First-principles data

When NaMgZnBeScSe5 (space group P1) is calculated with HSE06, the calculated band gap is 2.33 eV.
We ran HSE06 on CaLaMgGaO₅ (space group P2₁2₁2₁, #19) and found that its calculated band gap is 4.64 eV.
We ran HSE06 on SrCuF4 (space group Pnma) and found that its calculated band gap is 4.45 eV.
When Na₂CuSbS₄ (space group I4̄, #82) is calculated with HSE06, the calculated band gap is 2.11 eV.
We ran HSE06 on Cs₂(SH)(SeH) (space group P4₂/m, #84) and found that its calculated band gap is 4.27 eV.
When SbO(SO4)F (space group P21/c) is calculated with G0W0 with spin-orbit coupling, the calculated band gap is 4.83 eV.
We ran r2SCAN+U on calcite-type VBO₃ and found that its calculated band gap is 1.13 eV.
We ran DD-RSH-CAM with spin-orbit coupling on W3TeS5 (space group C2/m) and found that its calculated band gap is 1.21 eV.
We ran HSE06 on CaMg₃O₄ (space group R3̄m, #166) and found that its calculated band gap is 5.37 eV.
When K₁₅Ga₇Al₈O₂₇(NH)(OH)F₃ (space group P1, #1) is calculated with HSE06, the calculated band gap is 4.48 eV.
We ran HSE06 on CaTbAlTe₄ (space group Pnma, #62) (remark: 4f levels left out) and found that its calculated band gap is 2.09 eV.
When In₂Ga₄SeS₅ (space group Cc, #9) is calculated with HSE06, the calculated band gap is 2.21 eV.